DFT (PBEsol) predicts that ordered Ta0.5Nb0.5Co2 (P-3m1, No. 164) (remark: doubtful: two programs disagree under PBEsol) has a total magnetic moment per atom of 0.20 μB/atom.
OFR2 gives Co7Sn (Fm-3m) (on the lattice of Pd7Sn) a total magnetic moment per atom of 1.52 μB/atom.
hybrid DFT (HSE06) predicts that Rb2MoOCl5 (I4mm, No. 107) (+2% biaxial (110) strain at constant perpendicular cell length) has a total magnetic moment per atom of 0.11 μB/atom.
DFT (PBEsol) predicts that Cr4Cu2CN (Pmm2, No. 25) (+1.5% [001] uniaxial strain) (remark: doubtful) has a total magnetic moment per atom of 0.02 μB/atom.
OFR2 predicts that Fe3B (I-42m, No. 121) (+3% isotropic strain within the (001) plane) has a total magnetic moment per atom of 1.49 μB/atom.
DFT (PBEsol) predicts that Co4SiGe (Pmc21) has a total magnetic moment per atom of 0.19 μB/atom.
optPBE-vdW predicts that Cu2MnSiS3Se (Cm, No. 8) has a total magnetic moment per atom of 0.62 μB/atom.
HSE12s gives Fe4MnCoPt4Ni2 (P4mm, No. 99) a total magnetic moment per atom of 1.92 μB/atom.
DFT (r2SCAN) gives TiMnRuAl (F-43m, No. 216) (moments aligned in the same direction) a total magnetic moment per atom of 0.54 μB/atom.
DFT (r2SCAN) predicts that UCoGa5 (P4/mmm, No. 123) has a total magnetic moment per atom of 0.00 μB/atom.
DFT (PBEsol) predicts that Y4Co3Zn (Pmm2, No. 25) (+1% isotropic strain within the (010) plane) has a total magnetic moment per atom of 0.15 μB/atom.
hybrid DFT (HSE06) gives ordered PuAs0.75P0.25 (Pm-3m, No. 221) (+1.5% isotropic strain within the (001) plane) (remark: doubtful: the cells may be in different spin or electronic states, so their differences needn't come from the stated change) a total magnetic moment per atom of 2.49 μB/atom.
MS0 gives CrNi6Pb (P4/mmm, No. 123) a total magnetic moment per atom of 0.67 μB/atom.
r2SCAN+rVV10 gives SnReS4 (C2/m, No. 12) (in the SnReSe4 lattice) a total magnetic moment per atom of 0.46 μB/atom.
DFT (PBEsol) gives NiSeO3 (Pnma, No. 62) (-3% isotropic strain within the (001) plane) (remark: not the ground state) a total magnetic moment per atom of 0.40 μB/atom.
DFT-LDA predicts that TiAg5 (Cmmm) (on the lattice of MnAg5) has a total magnetic moment per atom of 0.17 μB/atom.
BEEF-vdW gives V2CoMg (F-43m, No. 216) a total magnetic moment per atom of 0.74 μB/atom.
hybrid DFT (HSE06) predicts that Mn4PdPtNi4 (P4/m) (remark: doubtful: it relaxed to a cell whose proportions differ from the given one's by over 8%) has a total magnetic moment per atom of 2.03 μB/atom.
hybrid DFT (HSE06) gives VAg3 (P63/mmc, No. 194) a total magnetic moment per atom of 0.00 μB/atom.
vdW-DF gives Nb2Co8NiTa (P3m1) a total magnetic moment per atom of 0.13 μB/atom.
DFT (PBEsol) gives LiLa2FeO6 (R-3, No. 148) (+0.75% [0001] uniaxial strain) (remark: not the ground state) a total magnetic moment per atom of 0.30 μB/atom.
DFT (PBEsol) predicts that MoMn3 (Cmcm, No. 63) has a total magnetic moment per atom of 0.72 μB/atom.
GAM predicts that CrMnPd6 (P4/mmm, No. 123) has a total magnetic moment per atom of 0.98 μB/atom.
r2SCAN+rVV10 predicts that Pd8Mn (I4/mmm, No. 139) has a total magnetic moment per atom of 0.76 μB/atom.
DFT-LDA predicts that RuCo2Ni (Cm) has a total magnetic moment per atom of 0.57 μB/atom.
HISS gives Co4Pt5Cu (P4/mmm, No. 123) a total magnetic moment per atom of 1.05 μB/atom.
DFT (r2SCAN) gives NiAg4Cu3 (C2/m, No. 12) (in the Ag4PtCu3 lattice) a total magnetic moment per atom of 0.00 μB/atom.
DFT (r2SCAN) gives Ca2Fe2Cu (Immm, No. 71) (remark: not the ground state) a total magnetic moment per atom of 0.99 μB/atom.
BEEF-vdW gives CoCu3 (Pm-3m, No. 221) (↑↑↓↓) a total magnetic moment per atom of 0.00 μB/atom.
hybrid DFT (HSE06) gives CrCoPt2 (P4/mmm) (+4.5% biaxial strain in the (001) plane, other dimensions held) (remark: doubtful: the cells may be in different spin or electronic states, so their differences needn't come from the stated change) a total magnetic moment per atom of 1.54 μB/atom.
DFT (r2SCAN) gives AlB2-type CrB2 a total magnetic moment per atom of 0.67 μB/atom.
hybrid DFT (HSE06) gives CoPtAl2 (P21) (+1.5% uniaxial strain along [100], other dimensions held) a total magnetic moment per atom of 0.29 μB/atom.